First-principles data

* LaCoSn [C2/m]: r²SCAN (remark: metallic, and in good metals electrons carry most of the heat) bulk-to-shear modulus ratio 1.90, longitudinal wave speed cL 3.48 km/s, speed of sound (transverse waves) 1.93 km/s, mean acoustic wave velocity 2.15 km/s, Debye temperature θD 224 K, lower limit of lattice thermal conductivity 0.50 W/m·K
* SrTi4(AsO4)6 [R-3]: HSE theoretical bandgap energy 4.88 eV
* Bi5Ru2O12 [C2/m]: r²SCAN average partial charge on bismuth by Bader partitioning 2.00 e, average partial charge on ruthenium by Bader partitioning 1.91 e, average partial charge on oxygen by Bader partitioning -1.15 e
* ScPt2Au [I-4m2]: r²SCAN volume per atom 16.5 Å³/atom
* BaSrAu2Sb2 [P-3m1]: r2SCAN+rVV10 modulus of rigidity 32.7 GPa, Young modulus 82.0 GPa, Poisson's ratio (μ) 0.25, mass per unit volume 8.21 g/cm3, hydrostatic bulk modulus 50.8 GPa, A^U 0.50
* Cu5Cr2O10 [P-1]: r2SCAN+U mean Bader atomic volume of copper 10.7 Å3, mean Bader atomic volume of chromium 7.5 Å3, mean Bader atomic volume of oxygen 13.3 Å3
* C12H14CuN4O4 [Fdd2]: r2SCAN+rVV10 formation energy per atom -0.29 eV/atom
* SrNi4Sn2 [I4/mcm]: r²SCAN absorption cross section per unit volume of a small sphere in water from 400 to 700 nm 21 μm²/μm³, absorption cross section per unit volume of a small sphere in water from 700 to 1350 nm 8.0 μm²/μm³